InGaZnO4 in the amorphous state, O atom (bonded to 3 Ga; 2.52 Å from the defect) at an O vacancy (charge 0; the missing O was bonded to 1 Ga and 2 Zn; nearest metals Ga at 1.5 Å, Zn at 1.5 Å, Zn at 2.2 Å, Ga at 3.2 Å and Ga at 3.6 Å)
functional: r2SCAN meta-GGA
remark: such values missed their lab check; a learned potential made the glass
quadrupole coupling C_Q of ¹⁷O: 3.91 MHz
field-gradient asymmetry η: 0.28

amorphous mixed oxide of indium, gallium and zinc in the atomic proportions 2:1:2, O atom (bonded to 2 In and 2 Zn; 2.90 Å from the defect) at an O vacancy holding one H (charge +1; as H on metal; the missing O was bonded to 3 In; nearest metals In at 2.1 Å, In at 2.1 Å, In at 2.6 Å, In at 3.3 Å and Zn at 3.5 Å)
functional: r2SCAN meta-GGA
remark: such values missed their lab check; a learned potential made the glass
quadrupole coupling C_Q of ¹⁷O: -1.99 MHz
field-gradient asymmetry η: 0.42

non-crystalline In-Ga oxide of metal composition In:Ga = 1:1, O atom (bonded to 2 In and 2 Ga; 3.76 Å from the defect) at interstitial H (charge -1; as H on metal; nearest metals Ga at 1.6 Å, Ga at 2.5 Å, Ga at 2.5 Å, In at 2.9 Å and Ga at 3.2 Å)
functional: LAK on r2SCAN geometries
remark: such values missed their lab check; a learned potential made the glass; usually not the lowest form at this charge
quadrupole coupling C_Q of ¹⁷O: -1.85 MHz

Ga2O3 in the amorphous state, O atom (bonded to 3 Ga at 1.83 to 1.99 Å) (the higher in coupling of 2 such), pristine, quenched model 4
functional: r2SCAN meta-GGA
remark: such values missed their lab check; a learned potential made the glass
quadrupole coupling C_Q of ¹⁷O: 6.62 MHz
field-gradient asymmetry η: 0.29